Calculated properties

Calculations on a nearest-neighbor Cl_O–Ca_Zr pair in monoclinic zirconia (charge 0, spin 1/2, on the O site with 3 Zr at a mean 2.09 Å, about C1 symmetry, nucleus: Zr with 7 O at 2.06 to 2.24 Å, 2.22 Å from the atom with the most spin) with r²SCAN on HSE06 geometries (remark: this charge is never the stable one; the isotropic part lacks core polarization; in a test radical the isotropic part was over 25% off the all-electron value) yield an anisotropic component (A∥ − A_iso)/2 of the ⁹¹Zr hyperfine tensor of -0.90 MHz.